Calculated properties

- Si(100)-(2×1) with two H atoms per dimer, one at each end, surface Si atom (bonded to H and 2 Si, and to Sn of the adsorbate; level with the adsorbate-free surface's top heavy atom) beside reacted SnCl4 (split into Cl3Sn (on Si) and Cl (on Si)), adsorption density 0.85 nm⁻²: r2SCAN ΔSCF on r2SCAN+rVV10 geometries (remark: its lab check passed, but had no case like this; other products may be lower) core-level Si 2p3/2 binding energy (from the vacuum level of the adsorbate-free surface, calibrated to one measured line) 104.40 eV, core-level Si 2p3/2 binding-energy shift (relative to the substrate's own line) 0.56 eV, initial-state part of the Si 2p3/2 shift (relative to the substrate's own line) 0.36 eV, final-state (screening) part of the Si 2p3/2 shift (relative to the substrate's own line) 0.20 eV
- decomposition step of surface-bound cyclic CH₂CH₂CH₂CH₂CH₂CH₂CH₂CH to cyclic CH₂CH₂CH₂CH₂CH₂CH₂CHCH plus adsorbed H on Al/Ir-terminated IrAl(110): rev-vdW-DF2 (remark: not checked against measurements) reaction energy (each species adsorbed separately) -0.76 eV
- Pt(111)-supported Ru2 cluster, lowest-lying isomer found, unreacted with the support: r2SCAN+rVV10 (remark: this method missed its lab check; includes a change of the slab's own moment; the program warned about an electronic state; its magnetic state differs between methods) binding energy per atom against isolated adatoms (positive if bound) 0.11 eV, energy to detach one atom as an isolated adatom 0.22 eV
- 1T-CoTe₂: r2SCAN + Boltzmann transport with electron-phonon scattering (remark: this method missed its lab check on Hall coefficients for a constant mean free path; without dispersion, so weakly bound layers or chains may lie too far apart; so anisotropic that a polycrystal's value can lie far from the mean) ordinary weak-field Hall coefficient at 295 K (negative if electron-like) (field along a) 1.61 ×10⁻¹⁰ m³/C, ordinary weak-field Hall coefficient at 295 K (negative if electron-like) (field along c) 0.984 ×10⁻¹⁰ m³/C, ordinary weak-field Hall coefficient at 295 K (negative if electron-like) (averaged over directions) 1.41 ×10⁻¹⁰ m³/C, phonon-limited Hall mobility at 295 K (from the means over directions) 5.3 cm²/(V s)
- orthorhombic TiSi₂ (Cmcm), H hopping between interstitial positions, highest saddle point along the three-dimensional migration path, H with 2 Si in its first coordination shell: DFT (r2SCAN) Bader charge of H -0.79 e, Bader volume of H 5.2 Å³
- OH-terminated α-cristobalite SiO₂(101) bearing 4.9 single Si–OH groups per square nanometer, C atom (in CH2O; bonded to 2 H and O, and to O of the surface) of reacted HCHO (turned into CH3O2 (with OH from the slab, on Si)), adsorption density 0.61 nm⁻²: r2SCAN on r2SCAN+rVV10 geometries (remark: other products may be lower) Bader charge of C (ground state) 1.09 e, Bader charge of C (with the core hole, counting its charge) 0.01 e, adsorbate's gain of Bader electrons with the core hole (which overstates the charge transfer) 0.65
- amorphous In₂O₃, In atom (bonded to 5 O; 3.64 Å from the defect) at interstitial H (charge -1; as H on metal; nearest metals In at 1.8 Å, In at 1.9 Å, In at 3.2 Å, In at 3.3 Å and In at 3.4 Å): DFT (r2SCAN) (remark: such values missed their lab check, which had only other elements; a learned potential made the glass; usually not the lowest form at this charge; includes a lasting rearrangement of the glass) quadrupole coupling C_Q of ¹¹⁵In -95 MHz, field-gradient asymmetry η 0.32
- wurtzite GaN with La on 33.3% of the cation sites, (0001) film at +2% biaxial strain, one quasi-random Ga32La16N48 cell: r2SCAN+rVV10 (remark: not checked against measurements; functionals disagree widely) electromechanical coupling kt² 5.9 %
- fluorinated monoclinic HfO2(-111), with 18.3 F per nm², ligand transfer F* + NbCl5 → Cl* + NbFCl4, which hands Cl to a top Hf atom (originally bonded to 5 F and 3 O), 1.31 nm² cell: rev-vdW-DF2//r2SCAN+rVV10 (remark: r2SCAN+rVV10 missed its lab check on barriers; a higher saddle may lie on the way; the starting site has a lower form; the surface is metastable, as it has a lower form) activation barrier (from the adsorbed state) 0.74 eV, transition-state energy (relative to the separated reactants) 0.21 eV, reverse barrier (from the adsorbed products) 0.94 eV
- pristine surface of amorphous InGaZnO₄, surface Zn atom (bonded to 4 O; 1.8 Å below the adsorbate-free surface's top heavy atom) beside reacted GaEt3 (split into C4H10Ga (on O) and C2H5 (on Ga)), adsorption density 0.86 nm⁻²: r2SCAN ΔSCF on r2SCAN+rVV10 geometries (remark: its lab check passed, but had no case like this; one small patch, and a learned potential made the glass; other products may be lower) core-level Zn 2p3/2 binding-energy shift (relative to the substrate's own line) 0.35 eV, initial-state part of the Zn 2p3/2 shift (relative to the substrate's own line) 0.23 eV, final-state (screening) part of the Zn 2p3/2 shift (relative to the substrate's own line) 0.12 eV
- two-atom system of uncharged Na and Sr in free space, lowest-energy electronic solution found, head-on encounter, energy as ECM: scalar-relativistic ωB97M-V (remark: not checked against measurements) distance of closest approach (at 1 eV) 2.619 Å, distance of closest approach (at 3 eV) 2.159 Å, distance of closest approach (at 10 eV) 1.651 Å, distance of closest approach (at 30 eV) 1.305 Å, distance of closest approach (at 100 eV) 0.952 Å, distance of closest approach (at 300 eV) 0.700 Å
- anation of [Co(H₂O)₆]³⁺ by NO₃⁻ in aqueous medium to yield [Co(NO₃)(H₂O)₅]²⁺ and H₂O, ligand, in any protonation state: nitrate: ωB97M-V/SMD//B3LYP-D4 with no outer waters (remark: this method missed its lab check; the method's mean absolute error on like measurements is 8.1 log units) log10 of the binding constant at 25 °C 5.6, standard Gibbs energy of reaction at 25 °C -32.0 kJ/mol
- the gas-phase abstraction Al(CH3CH(CH3)O)(CH3)2 + CH3 → Al(CH3C(CH3)O)(CH3)2 + CH4: ωB97X-D3(BJ) reaction entropy at 298 K and 1 bar -3.1 J/(mol K), zero-point contribution to the reaction enthalpy 3.1 kJ/mol
- gas-phase dissociative ionization e⁻ + As(SiMe3)Cl2 → As(SiMe3)Cl + Cl⁺ + 2 e⁻: B2GP-PLYP-D3(BJ)//ωB97X-D3(BJ) (remark: not checked against measurements) thermochemical threshold energy at 0 K 16.09 eV
- amorphous In-Ga-Zn oxide (In:Ga:Zn = 2:2:1), O atom (bonded to 1 In, 1 Ga and 1 Zn; to 2 In, 1 Ga and 1 Zn without the defect; 1.54 Å from the defect) at interstitial H (charge +1; as a hydroxyl; nearest metals In at 2.3 Å, In at 2.6 Å, In at 2.7 Å, In at 2.7 Å and Ga at 3.0 Å): HSE06 on r2SCAN geometries (remark: such values missed their lab check; a learned potential made the glass; includes a lasting rearrangement of the glass) quadrupole coupling C_Q of ¹⁷O -3.58 MHz
- wurtzite GaN, substitutional Cu on the Ga site (CuGa), charge -1, spin 1/2, about Cs symmetry, nucleus: N with 3 Ga at 1.90 to 1.92 Å and 1 Cu at 2.04 Å, 2.04 Å from the atom with the most spin, mean of 2 alike: hybrid DFT (HSE06) principal ¹⁴N hyperfine value (smallest in size) 1.82 MHz, principal ¹⁴N hyperfine value (middle in size) 2.22 MHz, principal ¹⁴N hyperfine value (largest in size) 8.12 MHz, core-polarization part of the isotropic ¹⁴N hyperfine coupling -1.69 MHz
- zincblende GeSi, substitutional K on the Si site (KSi): DFT (r2SCAN) (remark: this charge state isn't settled) Bader charge of the K atom (defect charge -2) 0.68 e
- baddeleyite (ZrO₂), substitutional Cr on the Zr site (CrZr), total magnetic moment 0 μB for q = +2 and 1 μB for q = +1: hybrid DFT (HSE06) (remark: the same atoms are lower as another defect; the spin is unsure; a lower electronic state was found; such energies were too low in their lab check) vertical emission energy if radiative (electron capture at charge +2) 3.57 eV
- gas-phase reaction Al(CH3CH(CH3)O)(C2H5)2 → Al(C2H5)2(CH3) + CH3CHO: r2SCAN-D4//PBE0-D3(BJ) (remark: not checked against measurements) reaction enthalpy at 298 K 178.3 kJ/mol
- Cl_Bi in free-standing monolayer BiOCl: hybrid DFT (HSE06) (remark: not checked against measurements) formation energy when neutral (from Cl2 gas and solid Bi) 5.69 eV
- the gas-phase reaction SiMe(NMe2)3 + H2O → SiMe(NMe2)2(OH) + HNMe2: CCSD(T)//PBE0-D3(BJ) (remark: not checked against measurements) reaction enthalpy at 298 K -42.2 kJ/mol
- tetragonal TiAlN₂ (I4₁/amd), H interstitial (Hᵢ), alternative low-energy site, H coordinated by 1 N, 0.90 Å from the nearest ideal N position: DFT (r2SCAN) (remark: rough, from a coarse k-mesh) relaxation volume 4.2 Å³
- amorphous InGaZnO_x (In/Ga/Zn molar ratio 4/2/3), In atom (neighbours O at 2.05, 2.07, 2.13 and 2.14 Å; H at 2.00 Å; nearest metal In at 3.30 Å; 2.0 Å from the defect) at interstitial H (charge -1; as H on metal; nearest metals In at 2.0 Å, In at 2.0 Å, In at 2.3 Å, Zn at 3.0 Å and Zn at 3.0 Å): DFT (r2SCAN) (remark: such values missed their lab check, which had only other elements; a learned potential made the glass; usually not the lowest form at this charge; includes a lasting rearrangement of the glass) quadrupole coupling C_Q of ¹¹⁵In -219 MHz, field-gradient asymmetry η 0.36
- the reaction Al(CH3)2Cl* + TaCl5* → Al(CH3)2Cl2* + TaCl4* on Al-terminated Al3Ta(110): harmonic transition-state theory on rev-vdW-DF2 (remark: this method missed its lab check on barriers; the program warned about an electronic state; further bonds break past the saddle) log10 of the backward rate constant in s⁻¹ (300 °C, per site at unit coverages) 1.1
- gas-phase dissociation Mo(CO)4(CNMe) → Mo(CO)4 + CNMe, CNMe: methyl isocyanide: PBE0-D3(BJ)//ωB97X-D3(BJ) (remark: not checked against measurements) bond dissociation energy at 0 K 1.88 eV
- CH₃NH₂/CoAl(110) with mixed Al/Co termination: rev-vdW-DF2 shortest bond from adsorbate N to surface Co 2.07 Å, C-H bond length within the adsorbate 1.10 Å, C-N bond length within the adsorbate 1.49 Å, N-H bond length within the adsorbate 1.03 Å
- hexagonal LaIr₃Ge₂ (P6/mmm), crystal structure from r2SCAN: HSE06 + Boltzmann transport with a constant mean free path (remark: the same calculation in r2SCAN missed its lab check; so anisotropic that a polycrystal's value can lie far from the mean) apparent carrier density from the size of the mean Hall coefficient at 295 K 2.19 ×10²² cm⁻³, Hall mobility at 295 K per nm of mean free path 1.60 cm²/(V s)
- gas-phase NH₂⁺ formation via e⁻ + TaO(NH₂) → TaO + NH₂⁺ + 2e⁻: B2GP-PLYP-D3(BJ)//ωB97X-D3(BJ) (remark: not checked against measurements) thermochemical threshold energy at 0 K 15.07 eV
- an interstitial O2 molecule in amorphous In-Zn oxide (In:Zn = 1:5), at a site beside a void where it rests at charge 0 as a triplet O2 molecule, with O bonded to In at 2.62 Å, and O bonded to Zn at 2.44 Å, Fermi level at the conduction band minimum, against O2 gas: DFT (r2SCAN) (remark: a learned potential made the glass; not checked against measurements, and a related check on crystals missed; without dispersion; one site in one model; includes a lasting rearrangement of the glass) formation energy (charge -1) -0.57 eV, formation energy (charge -2) -0.87 eV
- θ-TaN (P6̄m2), diffusion of Ta-site Mn via Ta vacancies, path: the lowest for long-range travel within one plane: RPBE (remark: not checked against measurements) migration barrier 2.99 eV, migration volume (positive if pressure raises the barrier) 3.2 Å³, slope of the migration barrier with tensile biaxial strain in the (001) plane -157 meV/%, slope of the migration barrier with tensile strain under uniaxial stress along [100] (minimum over orientations) -101 meV/%, slope of the migration barrier with tensile strain under uniaxial stress along [100] (maximum over orientations) 35 meV/%
- clean Mo(110) surface after uptake of 14.3 N atoms/nm², surface area of 0.84 nm² per cell: rev-vdW-DF2//r2SCAN+rVV10 (remark: a rebuilt layer, which a real surface needn't reach; r2SCAN+rVV10 missed its lab check on level shifts) work function 5.00 eV, change in work function from the unmodified surface 0.23 eV
- reaction 1/2 Ni2Si(s) + SiH2Cl2(g) → NiSi(s) + 1/2 SiCl4(g) + H2(g): rev-vdW-DF2 (remark: not checked against measurements) electronic reaction energy -0.29 eV, reaction free energy with each gas at 1 bar (200 °C) -0.46 eV, reaction free energy with each gas at 1 bar (300 °C) -0.48 eV, reaction free energy with each gas at 1 bar (400 °C) -0.51 eV